Calculated properties

Task: estimate the DFT-r2SCAN result for PbSiGe$_2$ (space group Pmm2) (+1.5% (001) biaxial strain, out-of-plane dimension fixed).
Answer: average DOS within approximately ±0.2 eV of the Fermi level 0.080 states/eV per atom, strain energy per atom 4.742 meV atom⁻¹ and mean in-plane stress (negative in compression) 1.858 GPa

Q: What does r²SCAN+rVV10 give for Ti4SeTe7 (space group Pm)?
A: The calculated density is 5.840 g cm⁻³, the average distance from each atom to its closest neighbor is 2.734 Å, the lattice parameter a is 6.449 Å, the lattice parameter b is 3.726 Å, the c lattice constant is 13.77 Å and the β (conventional cell) is 90.11 deg.

Q: What does SG4 give for Sr$_2$Pd$_2$Ag (space group C2/c)?
A: The mean atomic volume is 24 Å3/atom.

Task: estimate the N12 result for Ta3Al (space group P4/mmm).
Answer: C33 328.1 GPa, C44 56.93 GPa, Hill-averaged Poisson ratio 0.342, longitudinal sound speed in the polycrystalline material 4.513 km/s, v$_t$ (polycrystal) 2.212 km/s and Debye temperature from elastic wave velocities 287.6 K